Computed values

zinc-blende InP (F-43m), Nb on In's site, in its lowest form at each charge
functional: r2SCAN
isotropic elastic dipole in charge state 0 (positive for lattice expansion): -1.6 eV